Calculations on the reaction O-H* + HfCpCl3 → O-HfCl3* + CpH (HfCpCl3 = trichloro(cyclopentadienyl)hafnium) at a full inhibitor layer of butanethiol (bound by BuSH + OH* → C4H9S* + H2O; 3.3 per nm²) on amorphous HfO2 with 6.7 OH per 100 Å² of surface (surface cell area 1.19 nm²) with r²SCAN+rVV10 (remark: an unconfirmed saddle; one patch of a glass that a learned potential made) yield a length of the reacting H–C bond in the transition-state structure of 1.38 Å, a length of the reacting Hf–O bond in the transition-state structure of 2.07 Å, a length of the reacting O–H bond in the transition-state structure of 1.29 Å, a d(Hf–C)_TS, shortest of 5 reacting pairs of 2.65 Å and a maximum reacting Hf-C separation at the transition state among 5 of 3.58 Å.